Simulation summary

Calculations on aluminum replacing tin (site 5 of 5) in ordered Sn$_{0.5}$Ge$_{0.5}$ in Imm2, no. 44 (1 of 15 replaced) with r²SCAN yield a lattice constant a of 4.285 angstrom, a lattice parameter b of 4.319 angstrom, a cell length c of 30.72 angstrom, an avg. dopant–NN distance (4 neighbors) of 2.511 angstrom and a volume change per atom of -1.425 %.